compound	symmetry	case	theory	distance from the F atom to its nearest neighbour, Be (charge +1) [Å]	distance from the F atom to its nearest neighbour, Be (charge -1) [Å]
wurtzite BeO	P63mc	interstitial F	HSE06	1.67	1.58